We ran ωB97M-V/SMD//B3LYP-D4 on Int-1 on the aqueous F⁻ pathway breaking the Ge-O bond of the cluster Ge(SiH3)3-OH (model of SiGe) (3 further explicit waters, etchant at 1 mol/L, associative path; at this point: adduct) and found that its Ge-O Wiberg bond order (bond to the leaving group) is 0.54, its intrinsic atomic orbital charge on the central Ge is 0.33 e, its intrinsic atomic orbital charge on the leaving O is -0.84 e and its Ge-F Wiberg bond order (new bond) is 0.18.
We ran ωB97M-V/SMD//B3LYP-D4 on the third transition state in the aqueous cleavage of the Ge-O bond of Ge(GeH3)(OH)2-OGeH3 (a cluster model of germanium's native oxide) by H2O2 (keeping its O-O bond) (3 further explicit waters, etchant at 1 mol/L, associative path; at this point: Ge-O breaks) and found that its Ge-O Wiberg bond order (bond to the leaving group) is 0.11, its intrinsic atomic orbital charge on the central Ge is 1.32 e and its intrinsic atomic orbital charge on the leaving O is -0.85 e.
When aqueous Ge(OGeH3)2(OH)-OGeH3 (before any attack on the bond shown by the dash) is calculated with ωB97M-V/SMD//B3LYP-D4, the Ge-O Wiberg bond order (bond to the leaving group) is 0.79, the intrinsic atomic orbital charge on the central Ge is 1.75 e, the intrinsic atomic orbital charge on the leaving O is -0.94 e, the HOMO energy is -10.648 eV and the LUMO energy (may be a diffuse state) is 0.566 eV.